DFT results

ordered In0.875Al0.125N in Pm by DFT (r2SCAN) -> hole mass (harmonic mean over directions) 0.165 m_e
ordered Ga1.5Al0.5O3 in Cm by DFT (LDA) -> hole mass (harmonic mean over directions) 3.944 m_e
CdPbO2 in P4mm by rev-vdW-DF2 (remark: doubtful) -> hole mass (harmonic mean over directions) 0.670 m_e
Pb3Sn2Se2Te3 in I4mm, -1.5% uniaxial strain along [110] by DFT (PBEsol) (remark: doubtful: the gap is so narrow that the bands may be inverted) -> hole mass (harmonic mean over directions) 0.157 m_e
LiCaHGeO4 in P21, on the lattice of LiCaHSiO4 by DFT (PBEsol) -> hole mass (harmonic mean over directions) 1.721 m_e
GeC in R-3m, at 4.5 GPa by PBE+D3(BJ) -> hole mass (harmonic mean over directions) 0.753 m_e
HfSiO4 in P63mc by DFT (PBEsol) (remark: doubtful) -> hole mass (harmonic mean over directions) 2.164 m_e
NaSnP in P63mc, +3% biaxial strain in the (10-10) plane by DFT (r2SCAN) (remark: doubtful) -> hole mass (harmonic mean over directions) 0.509 m_e